Q: What does r²SCAN give for Ga₂Ti₆N [P4/mmm, No. 123]?
A: The formation enthalpy is -0.75 eV per atom.

Task: estimate the r²SCAN result for TbMn4Si2 [P42/mnm].
Answer: formation enthalpy -0.49 eV per atom

Task: estimate the r2SCAN+rVV10 result for Ga₂Ca₂Se₅ [P3̄m1, No. 164].
Answer: formation enthalpy -1.35 eV per atom

Q: What does r²SCAN give for In2GaP3 [I-4m2]?
A: The formation enthalpy is -0.40 eV per atom.